Simulation summary

When an In atom (bonded to 6 O at 2.13 to 2.24 Å) in amorphous 10:1:1 indium-gallium-zinc oxide (defect-free, quenched sample 5) is calculated with DFT-r2SCAN (remark: such values missed their lab check, which had only other elements; a learned potential made the glass), the quadrupole coupling C_Q of ¹¹⁵In is 97 MHz and the field-gradient asymmetry η is 0.76.